* adsorbed MoO₂Cl on Mo(110): r²SCAN+rVV10//rev-vdW-DF2 (remark: the same calculation in rev-vdW-DF2 missed its lab check on binding energies; some starts fell apart, so it may be short-lived) harmonic free energy of adsorption at 10 Pa (200 °C) -4.47 eV, harmonic free energy of adsorption at 10 Pa (300 °C) -4.17 eV, harmonic free energy of adsorption at 10 Pa (400 °C) -3.88 eV
* CH3NH2 adsorbed on Ru(10-11): r²SCAN+rVV10//rev-vdW-DF2 (remark: the same calculation in rev-vdW-DF2 missed its lab check on binding energies) harmonic free energy of adsorption at 10 Pa (200 °C) -0.33 eV, harmonic free energy of adsorption at 10 Pa (300 °C) -0.09 eV, harmonic free energy of adsorption at 10 Pa (400 °C) 0.15 eV